{"formula": "CaLa2Cu4Si4", "sg": "Immm", "xc": "r2SCAN meta-GGA", "absorption of a small sphere in water (400 to 700 nm) [μm²/μm³]": 18, "absorption of a small sphere in water (700 to 1350 nm) [μm²/μm³]": 6.4}
{"formula": "ordered Sr0.5Ca0.5Cu2Ge", "sg": "P-6m2", "xc": "r2SCAN meta-GGA", "absorption of a small sphere in water (400 to 700 nm) [μm²/μm³]": 24, "absorption of a small sphere in water (700 to 1350 nm) [μm²/μm³]": 5.5}
{"formula": "MgPt4In3", "sg": "I4/mmm", "xc": "r2SCAN meta-GGA", "absorption of a small sphere in water (400 to 700 nm) [μm²/μm³]": 23, "absorption of a small sphere in water (700 to 1350 nm) [μm²/μm³]": 5.4}
{"formula": "SrCuAu4Zn2", "sg": "R-3m", "xc": "r2SCAN meta-GGA", "absorption of a small sphere in water (400 to 700 nm) [μm²/μm³]": 24, "absorption of a small sphere in water (700 to 1350 nm) [μm²/μm³]": 2.6}
{"formula": "La8P3OTe4", "sg": "R-3m", "xc": "r2SCAN+rVV10", "absorption of a small sphere in water (400 to 700 nm) [μm²/μm³]": 9.0, "absorption of a small sphere in water (700 to 1350 nm) [μm²/μm³]": 17}
{"formula": "Y4MgAg2Au", "sg": "R-3m", "xc": "r2SCAN meta-GGA", "absorption of a small sphere in water (400 to 700 nm) [μm²/μm³]": 26, "absorption of a small sphere in water (700 to 1350 nm) [μm²/μm³]": 8.2}
{"formula": "Nb3IrN", "sg": "Cmcm", "xc": "r2SCAN meta-GGA", "absorption of a small sphere in water (400 to 700 nm) [μm²/μm³]": 11, "absorption of a small sphere in water (700 to 1350 nm) [μm²/μm³]": 3.9}
{"formula": "ThAl2", "sg": "P6/mmm", "xc": "r2SCAN meta-GGA", "absorption of a small sphere in water (400 to 700 nm) [μm²/μm³]": 12, "absorption of a small sphere in water (700 to 1350 nm) [μm²/μm³]": 3.9}
{"formula": "ScIrGa4Al", "sg": "P4/mmm", "xc": "r2SCAN meta-GGA", "absorption of a small sphere in water (400 to 700 nm) [μm²/μm³]": 16, "absorption of a small sphere in water (700 to 1350 nm) [μm²/μm³]": 5.1}
{"formula": "SrPtSbO6", "sg": "P312", "xc": "r2SCAN meta-GGA", "absorption of a small sphere in water (400 to 700 nm) [μm²/μm³]": 3.0, "absorption of a small sphere in water (700 to 1350 nm) [μm²/μm³]": 4.5}
{"formula": "Ni2RhPt", "sg": "P4/mmm", "xc": "r2SCAN meta-GGA", "absorption of a small sphere in water (400 to 700 nm) [μm²/μm³]": 12, "absorption of a small sphere in water (700 to 1350 nm) [μm²/μm³]": 2.8}
{"formula": "Ca2AuZn6", "sg": "P-3m1", "xc": "r2SCAN meta-GGA", "absorption of a small sphere in water (400 to 700 nm) [μm²/μm³]": 17, "absorption of a small sphere in water (700 to 1350 nm) [μm²/μm³]": 2.9}
{"formula": "Sr2CaPdPt8", "sg": "R-3m", "xc": "r2SCAN meta-GGA", "absorption of a small sphere in water (400 to 700 nm) [μm²/μm³]": 18, "absorption of a small sphere in water (700 to 1350 nm) [μm²/μm³]": 4.0}
{"formula": "SrIr6In12", "sg": "R-3m", "xc": "r2SCAN meta-GGA", "absorption of a small sphere in water (400 to 700 nm) [μm²/μm³]": 18, "absorption of a small sphere in water (700 to 1350 nm) [μm²/μm³]": 6.7}
{"formula": "NiRh2Al3", "sg": "P4/mmm", "xc": "r2SCAN meta-GGA", "absorption of a small sphere in water (400 to 700 nm) [μm²/μm³]": 21, "absorption of a small sphere in water (700 to 1350 nm) [μm²/μm³]": 6.6}
{"formula": "Au2SbP2", "sg": "C2/m", "xc": "r2SCAN meta-GGA", "absorption of a small sphere in water (400 to 700 nm) [μm²/μm³]": 12, "absorption of a small sphere in water (700 to 1350 nm) [μm²/μm³]": 3.0}